{"compound": "single Cr adatom at a square-microfacet (A-type) step on the Al(111) surface", "method": "DFT (PBEsol)", "energy at the step's foot relative to the terrace [eV]": -1.033}
{"compound": "single Pt adatom at a square-microfacet (A-type) step on the Co(0001) surface", "method": "r2SCAN+rVV10", "energy at the step's foot relative to the terrace [eV]": -1.011}
{"compound": "a single Ti adatom at an A step (with a square microfacet) of Ir(111)", "method": "r2SCAN+rVV10", "energy at the step's foot relative to the terrace [eV]": -1.240}
{"compound": "single Sb adatom at a square-microfacet (A-type) step on the Pt(111) surface", "method": "r2SCAN+rVV10", "remark": "the slab's magnetism may be an artefact", "energy at the step's foot relative to the terrace [eV]": -0.769}
{"compound": "single Fe adatom at a square-microfacet (A-type) step on the Ag(111) surface", "method": "r2SCAN+rVV10", "energy at the step's foot relative to the terrace [eV]": -0.646}